Simulation summary

According to DFT (r2SCAN), Ca2 Ge4 Y1 Zn4 (space group Immm, #71) has a wavelength of the reflectance dip of 730 nm and a reflectance at the local minimum of the reflection spectrum of 41 %. According to DFT (r2SCAN), quaternary Heusler MnFeCoGe has a wavelength of the reflectance dip of 600 nm and a reflectance at the local minimum of the reflection spectrum of 45 %. According to DFT (r2SCAN), Al1 Au1 Zn1 (space group Fddd, #70) has a wavelength of the reflectance dip of 390 nm and a reflectance at the local minimum of the reflection spectrum of 42 %. At the DFT (r2SCAN) level, Ir4 Zr3 (space group R$\bar{3}$, #148) shows a wavelength of the reflectance dip of 440 nm and a reflectance at the local minimum of the reflection spectrum of 49 %. According to DFT (r2SCAN), Ag4 Sc1 Y1 (space group P4/mmm, #123) has a wavelength of the reflectance dip of 390 nm and a reflectance at the local minimum of the reflection spectrum of 36 %. At the DFT (r2SCAN) level, ordered Hf$_{0.5}$Zr$_{0.5}$Ta$_{2}$ (space group F$\bar{4}$3m, #216) shows a wavelength of the reflectance dip of 670 nm and a reflectance at the local minimum of the reflection spectrum of 52 %. At the DFT (r2SCAN) level, Au1 Ca1 Si1 (space group Pnma, #62) shows a wavelength of the reflectance dip of 620 nm and a reflectance at the local minimum of the reflection spectrum of 38 %. According to DFT (r2SCAN), TiIrGa2 (space group Cmcm) has a wavelength of the reflectance dip of 510 nm and a reflectance at the local minimum of the reflection spectrum of 46 %. According to r2SCAN+rVV10, Ag1 Sb1 Se4 Sn2 (space group P2/m, #10) has a wavelength of the reflectance dip of 430 nm and a reflectance at the local minimum of the reflection spectrum of 54 %. At the DFT (r2SCAN) level, nickel polonide (NiPo) (space group P6$_{3}$/mmc, #194) shows a wavelength of the reflectance dip of 440 nm and a reflectance at the local minimum of the reflection spectrum of 42 %. At the r2SCAN+U level, SrCaTiNbO6 (space group F-43m) shows a wavelength of the reflectance dip of 670 nm and a reflectance at the local minimum of the reflection spectrum of 0.0 %. At the DFT (r2SCAN) level, YScNiPt (space group F-43m) shows a wavelength of the reflectance dip of 460 nm and a reflectance at the local minimum of the reflection spectrum of 31 %.